Computed values

Within hybrid DFT (HSE06), H<sub>6</sub>InLa (space group R-3m) (remark: without LO-TO splitting) is found to have a highest zone-center phonon frequency of 1531 cm⁻¹. Within MACE-MPA-0+D3(BJ) (machine-learned potential), C<sub>2</sub>N<sub>2</sub>O<sub>6</sub>Se<sub>2</sub> (space group C2/c) (remark: doubtful: it relaxed to a cell whose proportions differ from the given one's by over 8%) is found to have a formation energy of -0.31 eV per atom.